DFT results

clean RuAl(110) slab, surface Ru atom (bonded to 6 Al and 4 Ru, and to Sn of the adsorbate; level with the adsorbate-free surface's top heavy atom) beside reacted Sn(NMe2)4 (split into C6H18N3Sn (on Al and Ru) and C2H6N (on Al and Ru)), adsorbed at an areal density of 1.00/nm² by r2SCAN+rVV10 (remark: other products may be lower) => Ru-Al bond length (min) 2.50 Å, maximum bond distance r_max(Ru–Al) 2.63 Å, shortest Ru–Ru bond length 2.89 Å, d_max(Ru–Ru) 3.02 Å, Ru–Sn bond length to the adsorbate 2.53 Å